DFT results

| Formula | Method | Remark | Result |
|---|---|---|---|
| R-3m B(11-20) on I4/mmm Ca4P2O(101) | r2SCAN+rVV10 | - | ideal work of separation 2.08 J/m2; closest atomic contact across the interface 1.99 angstrom; interfacial dipole 2.15 eV |
| Cmcm CaAg(010) on Fd-3m NdMg2(111) | r2SCAN+rVV10 | - | ideal work of separation 1.29 J/m2; closest atomic contact across the interface 2.85 angstrom; ΔΦ (CaAg relative to NdMg2) -1.07 eV |
| film of tetragonal ZnSnP2(110) on tetragonal AgInS2(110) | r2SCAN+rVV10 | - | work of separation W_sep 1.52 J/m2; minimum atom–atom separation across the interface 2.42 angstrom; interfacial dipole -0.20 eV |
| film of cubic InSb(110) on tetragonal HgCdTe2(100) [zincblende (110)], fit 2 | r2SCAN+rVV10 | - | work of separation W_sep 0.89 J/m2; minimum atom–atom separation across the interface 2.78 angstrom; interfacial dipole -0.06 eV |
| CuAl2-structured Ta2Si(112)–Cr(110) interface | r2SCAN+rVV10 | - | ideal work of separation 4.07 J/m2; work of adhesion (capped at twice the metal surface energy) 4.07 J/m2; wetting angle θ 73 degrees; equilibrium interfacial distance d_0 2.04 angstrom |
| film of bcc Mo(110) on 1T'-MoTe2(001) | r2SCAN+rVV10 | - | ideal work of separation 1.73 J/m2; closest atomic contact across the interface 2.65 angstrom; ΔΦ (Mo relative to MoTe2) -0.18 eV |
| film of body-centered tetragonal In(101) on Mn5Si3-type Y5Si3(0001) | r2SCAN+rVV10 | - | ideal work of separation 2.33 J/m2; closest atomic contact across the interface 2.79 angstrom; ΔΦ (In relative to Y5Si3) 1.56 eV |
| Fd-3m ZrMo2(110) on Ibam Ba2ZnBi2(011) | r2SCAN+rVV10 | this method failed a lab check: work of separation | ideal work of separation 2.03 J/m2 |
| film of fcc Pd(111) on tetragonal TeO2(101) | r2SCAN+rVV10 | this method failed a lab check: work of separation | ideal work of separation 1.12 J/m2 |
| Cu(111) on TaN-ended Ta2N(10−11) (ε-Fe2N structure) | r2SCAN+rVV10 | - | ideal work of separation 2.57 J/m2; work of adhesion (capped at twice the metal surface energy) 2.57 J/m2; wetting angle θ 67 degrees; equilibrium interfacial distance d_0 1.98 angstrom |
| film of rhombohedral Ba3Nb2O8(0001) on cubic ZnGa2O4(111) | r2SCAN+rVV10 | - | ideal work of separation 2.19 J/m2; closest atomic contact across the interface 1.92 angstrom; interfacial dipole -2.40 eV |
| film of bcc W(110) on cubic ScPtSb(110) | r2SCAN+rVV10 | this method failed a lab check: work of separation | ideal work of separation 3.80 J/m2 |
| rhombohedral trifluoride-structured AlF3(11−20)–Ir(001) interface | r2SCAN+rVV10 | this method failed a lab check: a work of adhesion's change between two substrates | ideal work of separation 0.41 J/m2; work of adhesion (capped at twice the metal surface energy) 0.41 J/m2; wetting angle θ 152 degrees |
| film of tetragonal Ca3BN3(110) on trigonal HfS2(0001) | r2SCAN+rVV10 | - | ideal work of separation 0.69 J/m2; closest atomic contact across the interface 2.90 angstrom; interfacial dipole -2.61 eV |
| film of tetragonal FePt(001) on orthorhombic SrNbO3(010) | r2SCAN+rVV10 | - | ideal work of separation 3.46 J/m2; closest atomic contact across the interface 2.00 angstrom; ΔΦ (FePt relative to SrNbO3) 2.16 eV |
| P63/mmc Ta2GaC(0001) on Pna21 MgGeN2(010) | r2SCAN+rVV10 | this method failed a lab check: work of separation | ideal work of separation 3.34 J/m2 |
| Fm-3m YP(100) on I4/mmm Ba2PbO4(001) | r2SCAN+rVV10 | this method failed a lab check: work of separation | ideal work of separation 0.84 J/m2 |
| film of 4H SiC(0001)A on rhombohedral RbSmO2(0001) | r2SCAN+rVV10 | - | ideal work of separation 0.44 J/m2; closest atomic contact across the interface 3.30 angstrom; interfacial dipole 3.05 eV |
| Ta(110) on Ti-ended TiB2(0001) (aluminium diboride structure) | r2SCAN+rVV10 | this method failed its lab check | ideal work of separation 5.15 J/m2; work of adhesion (capped at twice the metal surface energy) 5.15 J/m2; wetting angle θ 37 degrees |
| film of monoclinic Y2MoO6(010) on monoclinic LaTaO4(100) | r2SCAN+rVV10 | - | ideal work of separation 1.21 J/m2; closest atomic contact across the interface 2.27 angstrom; interfacial dipole 1.05 eV |
| film of ilmenite-type CaSnO3(01-12) on monoclinic Al2O3(100) | r2SCAN+rVV10 | - | ideal work of separation 1.56 J/m2; closest atomic contact across the interface 1.89 angstrom; interfacial dipole -1.37 eV |
| Cu3Au(111) on Mo2B(101) (CuAl2 structure) | r2SCAN+rVV10 | - | ideal work of separation 3.50 J/m2; work of adhesion (capped at twice the metal surface energy) 3.26 J/m2; wetting angle θ 0 degrees; equilibrium interfacial distance d_0 1.79 angstrom |
| F-43m ZnTe(110) on C2/c Y2SiO5(10-1) | r2SCAN+rVV10 | - | ideal work of separation 0.71 J/m2; closest atomic contact across the interface 1.96 angstrom; interfacial dipole 1.33 eV |
| film of monoclinic Ir4Si5(001) on rhombohedral InSe(0001) | r2SCAN+rVV10 | this method failed a lab check: work of separation | ideal work of separation 0.60 J/m2 |
| film of trigonal GaPO4(10-12) on half-Heusler NdPdBi(110) | r2SCAN+rVV10 | - | ideal work of separation 1.88 J/m2; closest atomic contact across the interface 2.32 angstrom; interfacial dipole 3.16 eV |
| film of orthorhombic YSi(010) on tetragonal VNi3(112) | r2SCAN+rVV10 | - | ideal work of separation 2.98 J/m2; closest atomic contact across the interface 2.37 angstrom; ΔΦ (YSi relative to VNi3) -2.66 eV |
| film of CsCl-type LiTl(100) on wurtz-stannite Cu2CdSiSe4(110) | r2SCAN+rVV10 | this method failed a lab check: work of separation | ideal work of separation 0.91 J/m2 |
| Fm-3m PbS(110) on Ia-3 Y2O3(110) | r2SCAN+rVV10 | - | ideal work of separation 0.79 J/m2; closest atomic contact across the interface 2.27 angstrom; interfacial dipole 0.98 eV |
| film of rhombohedral Ni3S2(01-12) on tetragonal Bi2O2Se(103) | r2SCAN+rVV10 | this method failed a lab check: work of separation | ideal work of separation 1.27 J/m2 |
| film of orthorhombic Ag3PS4(010) on orthorhombic La3TaO7(110) | r2SCAN+rVV10 | - | ideal work of separation 0.87 J/m2; closest atomic contact across the interface 2.11 angstrom; interfacial dipole 2.01 eV |
| film of cubic ZnSe2(100) on tetragonal FeF2(001) | r2SCAN+rVV10 | - | ideal work of separation 0.71 J/m2; closest atomic contact across the interface 2.41 angstrom; interfacial dipole 0.89 eV |
| film of fcc Cu(111) on rhombohedral MgB9N(0001) | r2SCAN+rVV10 | this method failed a lab check: work of separation | ideal work of separation 2.83 J/m2 |